Simulation summary

* Rh (metallic rhodium) (Fm-3m), substitutional Mg on the Rh site at the maximum of the generalized stacking fault energy (GSFE) curve for 1/6[11-2] slip on the (111) plane: DFT-r2SCAN (remark: not checked against measurements) segregation energy (on the site nearest the fault plane, negative if bound) -0.116 eV, change in the fault energy per 1% of sites (estimated for a dilute random solution) -7.3 mJ/m²
* Al (aluminum) (Fm-3m), substitutional Cu on the Al site at the (111) intrinsic stacking fault: RPBE on rescaled r2SCAN geometries (VASP) (remark: not checked against measurements) segregation energy (on the site nearest the fault plane, negative if bound) 0.041 eV, segregation energy (on the lowest site near the fault, negative if bound) -0.022 eV